{"formula": "NO on Ru(0001) with 1.3 DMBD nm⁻² preadsorbed", "case": "1.59 nm² cell, dmbd: 2,3-dimethylbutadiene", "xc": "RPBE//rev-vdW-DF2", "remark": "the same calculation in rev-vdW-DF2 missed its lab check on clean surfaces; the clean surface's cell may differ in width", "change in adsorption energy from the clean surface (positive if weaker) [eV]": -0.02}
{"formula": "Rh(C2H4)2Cp adsorbed on Rh(211) precovered with 7.9 NH per nm²", "case": "1.78 nm² cell", "xc": "optB88-vdW//rev-vdW-DF2", "remark": "the same calculation in rev-vdW-DF2 missed its lab check on clean surfaces; it binds differently on the clean surface", "change in adsorption energy from the clean surface (positive if weaker) [eV]": 1.86}